With r2SCAN+rVV10, we obtain for GaSb4Te7 (space group P-3m1) a mean imaginary part of the interband dielectric function from 800 to 2500 nm of 35.

With r2SCAN meta-GGA, we obtain for Sn12YCa3 (space group P4/mmm) a mean imaginary part of the interband dielectric function from 800 to 2500 nm of 81.

With r2SCAN meta-GGA, we obtain for TaVGe (space group P4/nmm) a mean imaginary part of the interband dielectric function from 800 to 2500 nm of 41.

With r2SCAN+rVV10, we obtain for BiInZr (space group I4/mmm) a mean imaginary part of the interband dielectric function from 800 to 2500 nm of 36.

Calculations on Rh4RaO8 (space group R-3m) with r2SCAN meta-GGA yield a mean imaginary part of the interband dielectric function from 800 to 2500 nm of 2.2.

With r2SCAN meta-GGA, we obtain for Au2Y2Si3 (space group Cmcm) a mean imaginary part of the interband dielectric function from 800 to 2500 nm of 29.

With r2SCAN meta-GGA, we obtain for GaNi4V (space group C2/m) a mean imaginary part of the interband dielectric function from 800 to 2500 nm of 45.

Calculations on AlPd5Sc2 (space group Pbam) with r2SCAN meta-GGA yield a mean imaginary part of the interband dielectric function from 800 to 2500 nm of 30.

With r2SCAN meta-GGA, we obtain for TaHfN (space group C2/m) a mean imaginary part of the interband dielectric function from 800 to 2500 nm of 35.

With r2SCAN meta-GGA, we obtain for L12 Pd3La a mean imaginary part of the interband dielectric function from 800 to 2500 nm of 0.05.

Calculations on Al8Au4YSi (space group I4/mmm) with r2SCAN meta-GGA yield a mean imaginary part of the interband dielectric function from 800 to 2500 nm of 29.

Calculations on Al3ZnZr12 (space group P4/mmm) with r2SCAN meta-GGA yield a mean imaginary part of the interband dielectric function from 800 to 2500 nm of 51.

Calculations on NbCoPd (space group Cmcm) with r2SCAN meta-GGA yield a mean imaginary part of the interband dielectric function from 800 to 2500 nm of 32.

Calculations on Zn3AuNi2Zr2Hf (space group Amm2) with r2SCAN meta-GGA yield a mean imaginary part of the interband dielectric function from 800 to 2500 nm of 30.

Calculations on TiCuGeSi (space group P4/nmm) with r2SCAN meta-GGA yield a mean imaginary part of the interband dielectric function from 800 to 2500 nm of 28.

Calculations on Al3YLa (space group Cmcm) with r2SCAN meta-GGA yield a mean imaginary part of the interband dielectric function from 800 to 2500 nm of 32.

Calculations on Ca2CuZn4Si3 (space group P-4m2) with r2SCAN meta-GGA yield a mean imaginary part of the interband dielectric function from 800 to 2500 nm of 18.

With r2SCAN meta-GGA, we obtain for AgMnHf2 (space group P4/mmm) a mean imaginary part of the interband dielectric function from 800 to 2500 nm of 27.

Calculations on ZnAu3 (R2) with r2SCAN meta-GGA yield a mean imaginary part of the interband dielectric function from 800 to 2500 nm of 78.

With r2SCAN meta-GGA, we obtain for PtIrCo (space group I4mm) a mean imaginary part of the interband dielectric function from 800 to 2500 nm of 79.

Calculations on ZnAuPd (space group I4mm) with r2SCAN meta-GGA yield a mean imaginary part of the interband dielectric function from 800 to 2500 nm of 37.

Calculations on InRh2Si2 (space group I4/mmm) with r2SCAN meta-GGA yield a mean imaginary part of the interband dielectric function from 800 to 2500 nm of 21.

With r2SCAN meta-GGA, we obtain for HfZr2In3 (space group Cmmm) a mean imaginary part of the interband dielectric function from 800 to 2500 nm of 18.

Calculations on Zn2Ag2Y (space group I4/mmm) with r2SCAN meta-GGA yield a mean imaginary part of the interband dielectric function from 800 to 2500 nm of 39.

Calculations on Al2GaPdSc3Ge2 (space group Amm2) with r2SCAN meta-GGA yield a mean imaginary part of the interband dielectric function from 800 to 2500 nm of 23.

Calculations on Sc6AgZn5 (space group Cmmm) with r2SCAN meta-GGA yield a mean imaginary part of the interband dielectric function from 800 to 2500 nm of 13.

With r2SCAN meta-GGA, we obtain for La4CO3 (space group P2/c) a mean imaginary part of the interband dielectric function from 800 to 2500 nm of 2.4.

With r2SCAN meta-GGA, we obtain for Zn5Rh6Ti (space group Cmmm) a mean imaginary part of the interband dielectric function from 800 to 2500 nm of 31.

Calculations on AlRh2La2 (space group Cmce) with r2SCAN meta-GGA yield a mean imaginary part of the interband dielectric function from 800 to 2500 nm of 33.

With r2SCAN meta-GGA, we obtain for Au3Ag4 (space group C2/m) a mean imaginary part of the interband dielectric function from 800 to 2500 nm of 32.

With r2SCAN meta-GGA, we obtain for IrMg2BaGe (space group P4/mmm) a mean imaginary part of the interband dielectric function from 800 to 2500 nm of 9.0.

Calculations on Ta3CSb (space group Cmcm) with r2SCAN meta-GGA yield a mean imaginary part of the interband dielectric function from 800 to 2500 nm of 43.